First-principles data

hexagonal Ti₃PbBi₂ [P-6m2] by r²SCAN => DOS at the Fermi level 0.76 per eV per atom
orthorhombic YPtGe [Imm2] by r²SCAN => DOS at the Fermi level 0.611 per eV per atom
hexagonal BaCrO₃ [P6₃/mmc] by r²SCAN+rVV10 => DOS at the Fermi level 0.38 per eV per atom
monoclinic CsKTa₂Se₆ [Cm] by r²SCAN+rVV10 => DOS at the Fermi level 0.041 per eV per atom